When Mo2W5 in R-3m is calculated with PET-OMAD-S (machine-learned potential), the lowest optical phonon at the zone centre (negative if imaginary) is 129.4 cm⁻¹.